Simulation summary

Q: What does r2SCAN give for monoclinic Ag₃VO₄ (temperature: 900, carriers: electrons, doping: 19)?
A: The mobility of electrons at 900 K by AMSET along the second-best axis is 2 cm²/(V s), the share of polar phonons in the pure crystal's scattering of electrons at 900 K is 93 %, the rate at which polar phonons scatter electrons in the pure crystal at 900 K is 587.6 per ps, the mobility with 10¹⁹ electrons per cm³ at 900 K by AMSET is 2 cm²/(V s), the conductivity with 10¹⁹ electrons per cm³ at 900 K by AMSET is 3 S/cm and the peak power factor with electrons at 900 K by AMSET along the best axis is 7.6 μW/(cm K²).